Calculated properties

PBE gives ordered Ga₀.₅Al₁.₅O₃ [No. 155] (remark: doubtful: it includes the strain energy of another functional's geometry) an energy per atom referenced to the R3 atomic arrangement of 0.519 meV/atom.
MACE-MPA-0 (machine-learned potential) predicts that InGa3O6 [R32] has an energy per atom referenced to the R3 atomic arrangement of 1.096 meV/atom.